{"compound": "MnSn(PO4)2", "space_group": "P21/m", "method": "r2SCAN+U", "E_form [eV per atom]": -2.32}
{"compound": "Sn₃HgSbP", "space_group": "P2₁/m", "method": "r2SCAN+rVV10", "E_form [eV per atom]": 0.06}
{"compound": "Y4GeTe3", "space_group": "Pm-3m", "method": "r2SCAN", "E_form [eV per atom]": -1.45}
{"compound": "Ni₂HoGe₂", "space_group": "I4/mmm", "method": "r2SCAN+rVV10", "E_form [eV per atom]": -0.74}
{"compound": "TiMgLa₂O₆", "space_group": "P2₁/c", "method": "r2SCAN", "E_form [eV per atom]": -3.58}
{"compound": "AlNa₃P₂", "space_group": "Ibam", "method": "r2SCAN", "E_form [eV per atom]": -0.66}
{"compound": "chalcopyrite ZnGeSb₂", "space_group": "I-42d", "method": "r2SCAN+rVV10", "E_form [eV per atom]": -0.03}
{"compound": "IrP₂", "space_group": "P2₁/c", "method": "r2SCAN+U+rVV10", "E_form [eV per atom]": -0.83}
{"compound": "Ti2SnO6", "space_group": "P42/mnm", "system": "no spin", "method": "r2SCAN", "E_form [eV per atom]": -2.81}
{"compound": "NaZnSb2", "space_group": "Pmmn", "method": "r2SCAN+rVV10", "E_form [eV per atom]": -0.23}
{"compound": "Zn₂SrO₃", "space_group": "Immm", "method": "PBE0", "E_form [eV per atom]": -1.92}
{"compound": "LiOH", "space_group": "P4/nmm", "measured": "formation enthalpy = -484.93 kJ/mol, or -1.6753 eV/atom (298.15 K)", "method": "r2SCAN", "E_form [eV per atom]": -1.64}
{"compound": "scheelite-type MoSrO₄", "measured": "formation enthalpy = -370 kcal/mol (298 K)", "method": "r2SCANh", "E_form [eV per atom]": -2.75}
{"compound": "Ga₄LaCa₂", "space_group": "Immm", "method": "r2SCAN", "E_form [eV per atom]": -0.66}
{"compound": "Co₂Lu₃Ge₇", "space_group": "Cmmm", "method": "r2SCAN", "E_form [eV per atom]": -0.48}
{"compound": "In₂Zn₃Te₆", "space_group": "C2", "method": "r2SCAN+U", "E_form [eV per atom]": -0.52}
{"compound": "Ag₃Sr₂", "space_group": "Cmcm", "method": "r2SCAN", "E_form [eV per atom]": -0.27}
{"compound": "Zr2(AsO4)2(SO4)", "space_group": "Pc", "method": "r2SCAN+rVV10", "E_form [eV per atom]": -2.25}
{"compound": "AlPt₃Fe₂", "space_group": "P4/mmm", "method": "r2SCAN", "E_form [eV per atom]": -0.58}
{"compound": "LiP5", "space_group": "Pna21", "method": "HSE06+D3", "E_form [eV per atom]": -0.25}
{"compound": "Rh₁₅Sc₅B", "space_group": "P4/mmm", "method": "r2SCAN", "E_form [eV per atom]": -0.67}
{"compound": "Al₃PdNb₂", "space_group": "P6₃/mmc", "method": "r2SCAN", "E_form [eV per atom]": -0.64}
{"compound": "Zn₄MgTe₅", "space_group": "P3m1", "method": "HSE06", "E_form [eV per atom]": -0.69}
{"compound": "CrLaSe₃", "space_group": "Pnma", "method": "r2SCAN+rVV10", "E_form [eV per atom]": -1.62}
{"compound": "Hf3C2O", "space_group": "C2/m", "method": "r2SCAN+rVV10", "E_form [eV per atom]": -1.73}
{"compound": "Zn3Mn9O16", "space_group": "P-4m2", "method": "r2SCAN", "E_form [eV per atom]": -2.01}
{"compound": "GeV₃O₉", "space_group": "Cc", "method": "r2SCAN+U", "E_form [eV per atom]": -2.19}
{"compound": "Rh₄Ni₂Hf₂B", "space_group": "I4/mmm", "method": "r2SCAN", "E_form [eV per atom]": -0.82}
{"compound": "MnRbBr₃", "space_group": "P6₃cm", "method": "r2SCAN+U+rVV10", "E_form [eV per atom]": -1.58}
{"compound": "Zr2NiGa3", "space_group": "R-3m", "method": "r2SCAN", "E_form [eV per atom]": -0.61}
{"compound": "Ir₂Zr₂Ca", "space_group": "I4/mmm", "method": "r2SCAN", "E_form [eV per atom]": -0.78}
{"compound": "Si3As4", "space_group": "P-43m", "method": "r2SCAN+rVV10", "E_form [eV per atom]": -0.05}